## elemental ruthenium (Ru) (#194), Al_Ru-B_i pair, 96-site cell, d_pair = 3.31 Å, 3 host neighbors in common, CN(B–Ru) = 6
r2SCAN results
nearest B–Ru separation: 2.01 Å